- In4Se3S (space group C2/m), sheet, 1 layer: r2SCAN meta-GGA calculated bandgap 2.09 eV
- γ-gallium selenide, two-dimensional crystal, 1L: PBE+D3 CBM depth below vacuum 3.71 eV; vs measured: GaSe (phase not stated): electron affinity = 3.35 eV
- matlockite-type BaFCl (space group P4/nmm), point defect O$_{\mathrm{F}}$, 25% O-doped: r2SCAN meta-GGA (remark: doubtful) largest single-site spin moment (m$_{max}$) 0.711 μ_B
- Al$_2$Co, (001) slab, ~8 Å thick: DFT (PBE) (remark: doubtful) calculated bandgap 0.00 eV